DFT results

At the SevenNet-0 (machine-learned potential) level, VMn3Pd12 in P4/mmm shows a second-order elastic constant C44 of 64.87 GPa, a ν_VRH of 0.337, a longitudinal acoustic velocity (polycrystalline average) of 4.088 km s⁻¹, a polycrystalline transverse sound velocity of 2.028 km s⁻¹ and a Debye temperature from elastic wave velocities of 273.7 K.
At the PET-MAD-S 1.6 (machine-learned potential) level, Al7N5P2 in I-4m2 shows a second-order elastic constant C44 of 122.2 GPa, a ν_VRH of 0.268, an empirical Vickers hardness estimate of 12.96 GPa, a longitudinal acoustic velocity (polycrystalline average) of 9.531 km s⁻¹, a polycrystalline transverse sound velocity of 5.367 km s⁻¹ and a Debye temperature from elastic wave velocities of 760.6 K.
According to MACE-MPA-0 (machine-learned potential), In₃CuNd in I4mm has a second-order elastic constant C44 of 33.24 GPa, a ν_VRH of 0.308, a longitudinal acoustic velocity (polycrystalline average) of 3.689 km s⁻¹, a polycrystalline transverse sound velocity of 1.943 km s⁻¹ and a Debye temperature from elastic wave velocities of 224.7 K.
According to EAM (force field), Pt₃Pd₃Co in R3m has a second-order elastic constant C44 of 55.05 GPa, a ν_VRH of 0.381, a longitudinal acoustic velocity (polycrystalline average) of 4.575 km s⁻¹, a polycrystalline transverse sound velocity of 2.008 km s⁻¹ and a Debye temperature from elastic wave velocities of 278.7 K.
According to HSE06, PbCaTe₂ in P4/mmm (on the lattice of CaSnTe2) has a second-order elastic constant C44 of 14.68 GPa, a ν_VRH of 0.267, a longitudinal acoustic velocity (polycrystalline average) of 3.599 km s⁻¹, a polycrystalline transverse sound velocity of 2.029 km s⁻¹ and a Debye temperature from elastic wave velocities of 210.7 K.
According to SevenNet-l3i5 (machine-learned potential), AlCo₃Ti₂ in R3̄m has a second-order elastic constant C44 of 45.09 GPa, a ν_VRH of 0.356, a longitudinal acoustic velocity (polycrystalline average) of 6.463 km s⁻¹, a polycrystalline transverse sound velocity of 3.057 km s⁻¹ and a Debye temperature from elastic wave velocities of 437.1 K.
According to MACE-MPA-0 (machine-learned potential), ordered Cd₀.₃₇₅Mg₀.₆₂₅S₀.₅Se₀.₅ in P3m1 has a second-order elastic constant C44 of 13.55 GPa, a ν_VRH of 0.352, a longitudinal acoustic velocity (polycrystalline average) of 4.427 km s⁻¹, a polycrystalline transverse sound velocity of 2.118 km s⁻¹ and a Debye temperature from elastic wave velocities of 238.3 K.
According to EAM (force field), Cu₃Co₅ in R3̄m has a second-order elastic constant C44 of 53.00 GPa, a ν_VRH of 0.326, a longitudinal acoustic velocity (polycrystalline average) of 5.210 km s⁻¹, a polycrystalline transverse sound velocity of 2.649 km s⁻¹ and a Debye temperature from elastic wave velocities of 393.2 K.
At the r²SCAN level, CuMn₄Te₈ in F4̄3m shows a second-order elastic constant C44 of 18.40 GPa, a largest local magnetic moment (spin contribution) of 3.891 μB, a ν_VRH of 0.308, a longitudinal acoustic velocity (polycrystalline average) of 3.160 km s⁻¹, a polycrystalline transverse sound velocity of 1.666 km s⁻¹ and a Debye temperature from elastic wave velocities of 185.4 K.
At the PET-OMat-S (machine-learned potential) level, Al₅Pt₄Ir in P4/mmm shows a second-order elastic constant C44 of 74.54 GPa and a ν_VRH of 0.414.
At the MACE-MPA-0 (machine-learned potential) level, Al₄HgP₄Te in R3m shows a second-order elastic constant C44 of 12.76 GPa, a ν_VRH of 0.372, a longitudinal acoustic velocity (polycrystalline average) of 5.207 km s⁻¹, a polycrystalline transverse sound velocity of 2.351 km s⁻¹ and a Debye temperature from elastic wave velocities of 277.6 K.
According to PET-OMat-S (machine-learned potential), LaNiNb2O7Cl in P4/mmm has a second-order elastic constant C44 of 29.79 GPa, a ν_VRH of 0.341, a longitudinal acoustic velocity (polycrystalline average) of 6.469 km s⁻¹, a polycrystalline transverse sound velocity of 3.176 km s⁻¹ and a Debye temperature from elastic wave velocities of 428.1 K.
According to Stillinger-Weber (force field), CdHg₅S₃Se₃ in P3m1 has a second-order elastic constant C44 of 20.84 GPa, a ν_VRH of 0.327, a longitudinal acoustic velocity (polycrystalline average) of 3.459 km s⁻¹, a polycrystalline transverse sound velocity of 1.756 km s⁻¹ and a Debye temperature from elastic wave velocities of 196.5 K.
At the r²SCAN+D3(BJ) level, Hf4Ta4TeSe3 in I4mm shows a second-order elastic constant C44 of 32.80 GPa, a ν_VRH of 0.207, a longitudinal acoustic velocity (polycrystalline average) of 3.319 km s⁻¹, a polycrystalline transverse sound velocity of 2.016 km s⁻¹ and a Debye temperature from elastic wave velocities of 241.8 K.
According to GGA-PBEsol, ordered In₀.₇₅Ga₀.₂₅P in I4̄2m (on the lattice of In3GaAs4) has a second-order elastic constant C44 of 41.09 GPa, a ν_VRH of 0.176, a longitudinal acoustic velocity (polycrystalline average) of 4.505 km s⁻¹, a polycrystalline transverse sound velocity of 2.824 km s⁻¹ and a Debye temperature from elastic wave velocities of 309.6 K.
According to SevenNet-l3i5 (machine-learned potential), LaCu2O4 in I41/a has a second-order elastic constant C44 of 40.53 GPa, a ν_VRH of 0.366, a longitudinal acoustic velocity (polycrystalline average) of 5.539 km s⁻¹, a polycrystalline transverse sound velocity of 2.545 km s⁻¹ and a Debye temperature from elastic wave velocities of 369.7 K.
According to PET-OMat-S (machine-learned potential), BiInCuCo₃ in P3m1 has a second-order elastic constant C44 of 19.99 GPa, a ν_VRH of 0.398, a longitudinal acoustic velocity (polycrystalline average) of 3.844 km s⁻¹, a polycrystalline transverse sound velocity of 1.581 km s⁻¹ and a Debye temperature from elastic wave velocities of 217.7 K.
At the GGA-PBEsol level, Nb4Zn3 in P6/mmm (on the lattice of Nb4Al3) shows a second-order elastic constant C44 of 80.75 GPa, a ν_VRH of 0.233, a longitudinal acoustic velocity (polycrystalline average) of 5.649 km s⁻¹, a polycrystalline transverse sound velocity of 3.331 km s⁻¹ and a Debye temperature from elastic wave velocities of 432.2 K.
At the PET-OMat-S (machine-learned potential) level, GaRhW₃V₃ in R3 shows a second-order elastic constant C44 of 118.5 GPa, a ν_VRH of 0.307, a longitudinal acoustic velocity (polycrystalline average) of 5.374 km s⁻¹, a polycrystalline transverse sound velocity of 2.837 km s⁻¹ and a Debye temperature from elastic wave velocities of 386.1 K.
At the PET-MAD-S 1.6 (machine-learned potential) level, ordered BaSrSi₀.₅Ge₀.₅ in P4̄m2 shows a second-order elastic constant C44 of 10.06 GPa, a ν_VRH of 0.275, a longitudinal acoustic velocity (polycrystalline average) of 3.512 km s⁻¹, a polycrystalline transverse sound velocity of 1.956 km s⁻¹ and a Debye temperature from elastic wave velocities of 190.0 K.
According to PET-OMat-S (machine-learned potential), Ga₂NbHf₂ in P4/mbm has a second-order elastic constant C44 of 96.73 GPa, a ν_VRH of 0.276, a longitudinal acoustic velocity (polycrystalline average) of 4.612 km s⁻¹, a polycrystalline transverse sound velocity of 2.566 km s⁻¹ and a Debye temperature from elastic wave velocities of 321.2 K.
At the MACE-MPA-0 (machine-learned potential) level, SmNiRuGe2 in I-4m2 shows a second-order elastic constant C44 of 58.87 GPa, a ν_VRH of 0.290, a longitudinal acoustic velocity (polycrystalline average) of 4.443 km s⁻¹, a polycrystalline transverse sound velocity of 2.415 km s⁻¹ and a Debye temperature from elastic wave velocities of 309.4 K.
According to SevenNet-l3i5 (machine-learned potential), ordered MgZr₀.₅Ti₀.₅Pd₂Bi₂ in I4̄ has a second-order elastic constant C44 of 19.64 GPa, a ν_VRH of 0.398, a longitudinal acoustic velocity (polycrystalline average) of 3.490 km s⁻¹, a polycrystalline transverse sound velocity of 1.437 km s⁻¹ and a Debye temperature from elastic wave velocities of 170.5 K.
According to SevenNet-0 (machine-learned potential), Bi₂Ti₂MgHf in I4mm has a second-order elastic constant C44 of 8.39 GPa, a ν_VRH of 0.396, a longitudinal acoustic velocity (polycrystalline average) of 3.096 km s⁻¹, a polycrystalline transverse sound velocity of 1.286 km s⁻¹ and a Debye temperature from elastic wave velocities of 151.8 K.